Computed values

| compound | space group | case | theory | remark | result |
|---|---|---|---|---|---|
| C4MoTi2V | R3m | Hf incorporated on the Ti sublattice (site 1 of 2), substituted fraction x = 1/8 | r²SCAN | doubtful: the cells may differ in a second way, such as a distortion that only some of them made, so their differences needn't come from the stated change | substitution energy 0.2 eV |
| MoSi2-type Ti2Pd | I4/mmm | Mo substituting for Ti, 1 in 18 | GGA-PBEsol | - | density of states within about 0.4 eV of the Fermi energy 0.854 states/eV per atom |